Calculated properties

second reaction intermediate (IM2) in the aqueous-phase W–O scission of the WO3 model cluster WO2(OH)-OWO2OH by HF, 3 further explicit waters, etchant at 1 mol/L, a path on which the metal first binds the new group; at this point: with the bond whole and a new group other than water on the metal by B3LYP-D4/C-PCM => W–O(leaving group) distance 2.288 Å, W–F distance to the incoming group 1.934 Å, entering group–reaction centre–leaving group bond angle 78 °